Calculated properties

crystal  space group  case  functional  result
Cs2GeCl4  #62  gap: HSE06  the Bethe-Salpeter equation (on r2SCAN's bands, from HSE06's gap)  photon energy of the first bright exciton (counted from HSE06's gap) 3.36 eV
chalcopyrite copper indium ditelluride  -  H in an interstitial position  r2SCAN+rVV10  change of the cell's net moment with one H atom added 0.00 μB
BaGe(BO3)2  R-3  -  hybrid DFT (HSE06)  computed band gap 6.16 eV
Ir15Ga16  #225  -  DFT (r2SCAN)  volume 14.1 Å³ per atom
Rb2ZnMn2Se4  #72  -  DFT (r2SCAN)  net moment 0.00 μB per atom
Sr2TaO4  #139  -  DFT (r2SCAN)  net moment 0.00 μB per atom
EuThSe2  #166  -  DFT (r2SCAN)  largest atomic moment 6.81 μB; magnetisation 0.75 T; size of the spin polarisation at Fermi level 13 %
Lu2Co3Ga  #194  (10-12) face  RPBE  adsorption energy of N by RPBE -1.14 eV
TiTaCo  I4mm  -  DFT (PBEsol)  volume 14.5 Å³ per atom
SiSe2  I-42d  -  r2SCAN+rVV10  net moment 0.00 μB per atom
HgBeSe2  #122  (114) face  DFT (r2SCAN)  surface energy 0.44 J/m²
Zr3Ni4Sn3  I-4m2  (100) surface, no spin  DFT (r2SCAN)  work function 4.12 eV
MnCo2Si3  #65  (131) face  DFT (r2SCAN)  surface energy 1.33 J/m²
SrGdScZrS6  #26  -  DFT (r2SCAN)  volume 22.0 Å³ per atom
SrNb2Se4  Cmm2  (010) surface  r2SCAN+rVV10  work function 2.16 eV
Ag2ZnF4  Fd-3m  -  DFT (r2SCAN)  net moment 0.00 μB per atom